DFT results

Compound & Space group & Case & Functional & Remark & Result \\
\hline
SiF2I2(ads) → SiFI2(ads) + F(ads) on Si-terminated Mo5Si3(110) & - & - & optB88-vdW//rev-vdW-DF2 & not checked against measurements & reaction energy (each species adsorbed separately) -0.83 eV \\
individual sulfur adatom on the surface of monolayer 1T-ZrS2 & - & - & transition-state theory on rev-vdW-DF2 with r2SCAN+rVV10's prefactor & the same calculation in r2SCAN+rVV10 missed its lab check on barriers & rate per path of hopping in the easiest direction (25 °C) 5700 s⁻¹; rate per path of hopping in the easiest direction (100 °C) 420000 s⁻¹; rate per path of hopping in the easiest direction (250 °C) 5.6e+07 s⁻¹; rate per path of hopping in the easiest direction (400 °C) 8.4e+08 s⁻¹ \\
monoclinic HfO2(001) between TaN(001) electrodes & - & Ta atom (bonded to 1 O at 2.02 Å and 5 N at 2.06 to 2.22 Å; bonded to the added O; 2.3 Å into the electrode from the electrode's outer plane) at interstitial O (3.4 Å into the electrode from the electrode's outer plane) in a stack & PBEsol ΔSCF on r2SCAN geometries & atoms' shifts narrowly missed their lab check; one small model of the interface; the stack has a lower, rebuilt form; includes a wider rearrangement of the stack & core-level Ta 4f binding-energy shift (relative to the same atom without the defect) 0.56 eV; initial-state part of the Ta 4f shift (relative to the same atom without the defect) 0.56 eV; final-state (screening) part of the Ta 4f shift (relative to the same atom without the defect) 0.00 eV \\
β-Si3N4(0001) surface terminated with 6.0 NH2 and 6.0 NH per nm² & - & band of the symmetric Si-N stretch of NH bonded to two Si (mixed with the rock of CH3 bonded to Si; symmetric Si-C stretch of CH3 bonded to Si; one mode per cell) at the reacting site after the step N-H* + SiMe3Cl → N-SiMe2Cl* + CH4, lateral cell size 1.5 nm² & PBEsol & not checked against measurements; the product may have lower forms; less sure, as it couples to atoms that were held; rough, from few k-points & infrared intensity (per cell, summed over both in-plane directions) 160 km/mol \\
cleavage of the Al–P bond by aqueous OH⁻ in the AlCl2(H2O)-PH2 cluster model of AlP & - & hydrolysis in 1 M etchant with 3 extra explicit solvent waters & ωB97M-V/C-PCM//B3LYP-D4 & this method missed its lab check; includes the metal's uptake of water; the metal may hold too few waters & Gibbs energy of the reactant complex relative to the separated reactants (25 °C) -99.1 kJ/mol; Gibbs energy of the transition state relative to the separated reactants (Al-P breaks and H transfer, 25 °C) -58.4 kJ/mol; Gibbs energy of the product complex relative to the separated reactants (25 °C) -179.6 kJ/mol \\
AlGaSb2 & P-4m2 & tantalum interstitial (Ta_i), ordered alloy & DD-RSH-CAM & a lower state may be missing; this method missed its lab check & highest stable charge 2 e; lowest stable charge 0.00 e \\
AlN & - & gold atom occupying an aluminum lattice site (AuAl), charge +2, spin 1, about C3v symmetry, nucleus: Al with 4 N at 1.86 to 1.89 Å, 1.89 Å from the atom with the most spin, mean of 6 alike & HSE06 & the isotropic part lacks core polarization & principal ²⁷Al hyperfine value (smallest in size) -4.33 MHz; principal ²⁷Al hyperfine value (middle in size) -6.69 MHz; principal ²⁷Al hyperfine value (largest in size) -6.88 MHz \\
clean W(110) & - & band of the Ru-C stretch of C bonded to O, Ru and two W (mixed with the symmetric W-C stretch of C bonded to O, Ru and two W; the higher in wavenumber of 2 such; one mode per cell) at the reacting site after the step Ru(dmbd)(CO)3 → Ru(dmbd)(CO)2* + CO* (dmbd = 2,3-dimethylbutadiene), lateral cell size 1.1 nm² & r2SCAN+rVV10 & not checked against measurements; the product may have lower forms & infrared intensity (per cell, field normal to the surface) 0.3 km/mol \\
elementary step CH3N* → CH2N* + H* on the Al/Cu-terminated θ-CuAl2(101) surface & - & - & rev-vdW-DF2 & this method missed its lab check & activation barrier from the adsorbed reactant 1.36 eV \\
WSi2 & I4/mmm & osmium atom occupying a tungsten lattice site (OsW) & RPBE on r2SCAN geometries & not checked against measurements; may not be converged with the cell's size & solution energy (against bulk Os and bulk W) 0.78 eV \\
sapphire (Al2O3) & - & gallium atom occupying an aluminum lattice site adjacent to a carbon atom occupying an oxygen lattice site (GaAl–CO), charge +3, spin 1/2, about C1 symmetry, nucleus: O with 1 C at 1.40 Å and 3 Al at 1.90 to 2.21 Å, 1.4 Å from the atom with the most spin & HSE06 & - & isotropic ¹⁷O hyperfine coupling a -9.44 MHz; axial ¹⁷O hyperfine coupling b (A∥ = a + 2b) -15.5 MHz; quadrupole coupling eQVzz/h of ¹⁷O -7.89 MHz; field-gradient asymmetry η 0.50; net spin on the atom (in its Voronoi cell) 0.081 electrons; net s spin on the atom (in its PAW sphere) 0.001 electrons \\
BiSbTe3 & P2/m & scandium atom occupying a bismuth lattice site (ScBi), ordered alloy & DD-RSH-CAM & - & distance from the Sc atom to its nearest neighbour, Te (charge 0) 2.94 Å; displacement of the Sc atom from the lattice site (charge 0) 0.24 Å \\